With HISS, we obtain for an O vacancy near the interface of monoclinic HfO2(001) on amorphous SiO2 (2-coordinated site (all Si) in amorphous SiO2, 6.2 Å away from interface 1) (remark: one site in one model; shallow levels aren't counted; includes a wider rearrangement of the stack) a most stable charge state for EF at the valence band maximum of monoclinic HfO2 of 2 e and a charge state of lowest formation energy, Fermi level at the CBM of monoclinic HfO2 of 0.00 e.